Task: estimate the r²SCAN result for Y2Sc4Ge3O2 (I4/mmm).
Answer: N(E) within ~0.4 eV of EF 0.488 states/eV per atom

Task: estimate the vdW-DF3-opt2 result for Li substituting for Pd in RhPdAgIn (F-43m) (1 in 8).
Answer: N(E) within ~0.4 eV of EF 0.345 states/eV per atom

Task: estimate the LDA result for a Na substitutional on Pt in 1T-platinum ditelluride (substitution level 1/9).
Answer: N(E) within ~0.4 eV of EF 0.461 states/eV per atom

Q: What does TM give for an In substitutional on Ga in NiGa4Al intermetallic (I4/mcm) (substitution level 1/16) (remark: doubtful)?
A: The N(E) within ~0.4 eV of EF is 0.234 states/eV per atom.

Task: estimate the r²SCAN result for a Zr substitutional on Hf in Hf2FeIr intermetallic (Fm-3m) (substitution level 1/16).
Answer: N(E) within ~0.4 eV of EF 0.430 states/eV per atom, spin polarisation in the vicinity of the Fermi level 42.73 %, net spin magnetic moment per cell 7.941 μB and largest atomic spin magnetic moment 1.752 μB

Q: What does r2SCAN+SOC give for the barium gallium silicide Ba5GaSi2 (Fmmm)?
A: The N(E) within ~0.4 eV of EF is 0.835 states/eV per atom.

Q: What does HSE06 give for neutral O in an interstitial position in ordered W0.625Mo0.375 (Pmm2) (32-atom simulation cell)?
A: The N(E) within ~0.4 eV of EF is 0.395 states/eV per atom.

Task: estimate the HSE06 result for a S substitutional on Sb in HgSbP (P3m1) (substitution level 1/9).
Answer: N(E) within ~0.4 eV of EF 0.283 states/eV per atom

Task: estimate the r²SCAN result for an Y substitutional on Ba in barium copper oxide Ba2CuO3 (Immm) (substitution level 1/10) (remark: doubtful: the average over energy may be far from the value at the Fermi level itself, and can even change the other way).
Answer: N(E) within ~0.4 eV of EF 0.173 states/eV per atom

Task: estimate the GGA-PBEsol result for a neutral vacancy on the Mg sublattice in CaMgAu2 intermetallic (P4/mmm) (32-atom simulation cell).
Answer: N(E) within ~0.4 eV of EF 0.400 states/eV per atom

Task: estimate the HISS+SOC result for Ge2SbTeSe2 (Pm).
Answer: N(E) within ~0.4 eV of EF 0.169 states/eV per atom

Q: What does HSE06 give for a Si substitutional on Al in RuCu3Al4 intermetallic (P4/mmm) (substitution level 1/16)?
A: The N(E) within ~0.4 eV of EF is 0.259 states/eV per atom.

Q: What does GGA-PBEsol give for a neutral Au antisite on the Pd site in Pd2AuSn4 intermetallic (R-3m) (28-atom simulation cell)?
A: The N(E) within ~0.4 eV of EF is 0.354 states/eV per atom.

Q: What does optB88-vdW give for Bi substituting for Ti (site 3 of 3) in Hf2ZrTi3N6 (Cm) (16.7% Bi)?
A: The N(E) within ~0.4 eV of EF is 0.388 states/eV per atom.

Q: What does r²SCAN give for a neutral Rh antisite on the Ge site (site 1 of 4) in rhodium palladium germanide RhPd3Ge4 (Pm) (32-atom simulation cell)?
A: The N(E) within ~0.4 eV of EF is 0.404 states/eV per atom.

Q: What does LDA give for the barium zinc gallium silicide Ba2ZnGa4Si3 (P-4m2)?
A: The N(E) within ~0.4 eV of EF is 0.298 states/eV per atom.

Task: estimate the r²SCAN result for Pd9SnPb2 intermetallic (P-3m1).
Answer: N(E) within ~0.4 eV of EF 0.450 states/eV per atom and excess enthalpy over a mechanical mixture of Pm-3m Pd3Sn and Pm-3m Pd3Pb 1.821 meV atom⁻¹

Q: What does r²SCAN give for Ta8V8Fe5Co3 intermetallic (P422)?
A: The N(E) within ~0.4 eV of EF is 1.140 states/eV per atom and the excess enthalpy over a mechanical mixture of P4/nbm TaVCo and P4/nbm TaVFe is -1.071 meV atom⁻¹.

Task: estimate the r²SCAN result for a Cu substitutional on Mg (next to 1 Mg, 3 Ru and 12 Zn) in Mg3RuZn8 intermetallic (P3m1) (substitution level 1/9).
Answer: N(E) within ~0.4 eV of EF 0.224 states/eV per atom

Q: What does r²SCAN give for Mn4PdNi5 intermetallic (Pmmm) (remark: doubtful: it relaxed to a cell whose proportions differ from the given one's by over 8%)?
A: The N(E) within ~0.4 eV of EF is 0.568 states/eV per atom, the spin polarisation in the vicinity of the Fermi level is -48.22 %, the ω_max(Γ) of the simulation cell is 272.7 cm-1 and the largest atomic spin magnetic moment is 3.836 μB.

Q: What does HSE06 give for SrMgPt2Sn (I-4m2)?
A: The N(E) within ~0.4 eV of EF is 0.383 states/eV per atom.

Task: estimate the GGA-PBEsol result for the yttrium zirconium arsenide Y3ZrAs4 (Cmmm).
Answer: N(E) within ~0.4 eV of EF 0.263 states/eV per atom

Q: What does r²SCAN give for a neutral vacancy on the Co sublattice in cobaltous fluoride (Pa-3) (24-atom simulation cell) (remark: not the ground state; doubtful: the run may have ended in a false, metastable or unconverged electronic or spin state)?
A: The N(E) within ~0.4 eV of EF is 0.417 states/eV per atom.

Q: What does optB88-vdW give for the scandium rhodium phosphide Sc2Rh5P2 (P4/mmm)?
A: The N(E) within ~0.4 eV of EF is 0.532 states/eV per atom.